Calculated properties

According to MACE-MPA-0 (machine-learned potential), GaBaO3 in Pm-3m has an arithmetic mean of the Voigt and Reuss shear moduli of 49.54 GPa, an E_VRH of 131.4 GPa, a stiffness matrix element C11 of 192.1 GPa, a stiffness matrix element C12 of 92.64 GPa, a stiffness matrix element C44 of 49.41 GPa and a polycrystalline Poisson's ratio ν (Hill average) of 0.326.

According to vdW-DF2, HgRuBa2O6 in Fm-3m has a density of electronic states g(E) within roughly 0.2 eV on either side of the Fermi level of 0.555 states/eV per atom, a near-EF spin polarization of 99.61 % and a largest local spin magnetic moment μ_spin of 1.207 μ_B.

According to r2SCAN, SrHOF in P6_3mc has a conduction-band effective mass of 0.50 m₀.

At the GLLB-SC level, β-Li3N (strained +4.5% in shear between [11-20] and [1-100]) shows a computed minimum vertical band gap of 4.342 eV.

According to LDA, W2Fe3As in P63/mmc has a computed VBM–CBM gap of 0.00 eV.

According to r2SCAN, GaAlN2 in P3m1 has a cell volume per atom of 8.8 A^3/atom.

According to HSE06, Ga2Se2S in R3m (remark: doubtful: it includes the strain energy of another functional's geometry) has a ΔHf of -0.62 eV atom⁻¹.

At the r2SCAN level, Sc2BiSb in P3m1 (P3m1 order with 12% unlike pairs) shows a cell volume per atom of 26.6 A^3/atom.